formula; case; functional; remark; thermodynamically stable charge state over the entire 4H-SiC band gap [e]
oxygen vacancy near the interface between nitrided SiO2 and the polar faces of 4H-SiC; 0.6 Å into the amorphous SiO2 from interface 2, the C face, (000-1), of 4H-SiC against nitrided SiO2, at a site bonded to 1 C + 1 Si; hybrid DFT (HSE06); "one site in one model; shallow levels aren't counted"; 0.00
C dangling bond with three Si neighbors and an added F atom near the 4H-SiC(0001)/Al2O3 interface; 1.1 Å inside 4H-SiC from interface 2, Al2O3/4H-SiC on the (000-1) C face; hybrid DFT (HSE06); "one site in one model; shallow levels aren't counted; a lower structure may be missing; the passivant also bonds to other atoms"; 0.00